DFT results

F_i in a-In-Ga-Zn-O (In:Ga:Zn = 5:1:6), at a site where it rests at charge -1 as a fluoride ion, with F bonded to Ga at 2.02 Å, In at 2.32 Å, Zn at 2.46 Å, Fermi level at the conduction band minimum, against ½F2; DD-PBE0 (remark: a learned potential made the glass; not checked against measurements; one site in one model; includes a lasting rearrangement of the glass); energy required to form the defect in charge state -1: -3.45 eV
delta-ZnCl2 (100), reaction Zn* + 2 Cl* + 2 HCOOH(g) → Zn vacancy + Zn(HCOO)2(g) + 2 HCl(g) at a top Zn atom (originally bonded to 4 Cl), 1.82 nm² cell; ωB97M-V//r²SCAN+rVV10 (remark: r2SCAN+rVV10 missed its lab check on which materials etch); energy of the overall reaction per atom removed: 3.36 eV
the reaction SiH4* + F* → SiH3* + HF* on Mo/Si-terminated tetragonal MoSi2(110); harmonic transition-state theory on RPBE//rev-vdW-DF2; common logarithm of the rate constant of the forward reaction in s⁻¹ per site, at 200 °C and unit coverages: 1.3; common logarithm of the rate constant of the forward reaction in s⁻¹ per site, at 300 °C and unit coverages: 3.3; common logarithm of the rate constant of the forward reaction in s⁻¹ per site, at 400 °C and unit coverages: 4.7; log10 kb (s⁻¹ per site, unit coverages) at 300 °C: 10.6
elementary step *Ni(tmeda)Cl2 + *Al(CH3)2Cl → *Ni(tmeda)Cl + *Al(CH3)2Cl2 on NiAl(110) (Al/Ni-terminated), tmeda: tetramethylethylenediamine; r²SCAN+rVV10//rev-vdW-DF2 (remark: this method puts whole depositions too far uphill); reaction energy with each species adsorbed separately: -0.49 eV
amorphous GeO2, reaction Ge-O + H2O → Ge-OH + H-O of one molecule with one Ge-O bond, at one 1.75 Å bond picked for a low transition state, with the attacked Ge bonded to 4 O, and the leaving O to 2 Ge at an angle of 126° to the bond; r²SCAN on r²SCAN+rVV10 geometries (remark: barely checked against measurements; a learned potential made the glass; probably about 0.2 eV too low, to judge by coupled cluster on molecules); transition-state energy relative to the gas-phase molecule and pristine glass: 0.05 eV; barrier height from the molecule's lowest-energy configuration adjacent to the bond: 0.65 eV
Ti at the Σ13 symmetric tilt grain boundary of fcc Cu with boundary plane (320) and tilt axis [001], one solute atom per 0.69 nm²; RPBE (remark: only its sign in r2SCAN was checked against measurements); Rice-Wang change in work of separation per solute atom, solute left in its as-cleaved position (negative if embrittling): 0.95 eV
interstitial H in amorphous In-Zn oxide (In:Zn = 1:3), mean over 14 sites with 2 Zn around the site; HSE06 (remark: a learned potential made the glass; not checked against measurements; in r2SCAN it would probably ionise first at some sites; a larger cell would probably lower r2SCAN's barrier at some sites); minimum single-hop migration barrier of H among metal sites, q = -1: 0.66 eV
SiH3(NMe2) adsorbed on amorphous SiO2 with 4.1 F per nm², coverage 0.69 per nm², intact; rev-vdW-DF2//r²SCAN+rVV10 (remark: not checked against measurements; one small patch, and a learned potential made the glass; the surface is metastable, as it has a lower form); energy of adsorption, negative when adsorption is favorable: -0.49 eV